DFT results

LiMoN2 (R3m) | phonons alone in PBEsol, at 300 K | electron mean free path at room temperature 0.8 nm
C49 HfSi2 (Cmcm) | phonons alone in r²SCAN, at 300 K | electron mean free path at room temperature 14.2 nm